DFT results

Compound	Symmetry	System	Method	Remark	Segregation energy to the dislocation for charge state -1, sign chosen so that positive means attraction [eV]	Segregation energy to the dislocation for charge state 0, sign chosen so that positive means attraction [eV]	Segregation energy to the dislocation for charge state -2, sign chosen so that positive means attraction [eV]
SiC	F-43m	Mg on Si's site at the C core of the 30° Shockley partial, Burgers vector 1/6⟨112⟩, line along ⟨110⟩, glide plane (111), core structure: glide set, with its core atoms paired along the line, one defect per 12.3 Å of line	DFT-r2SCAN	this method missed its lab check in Si	1.40	1.55	0.91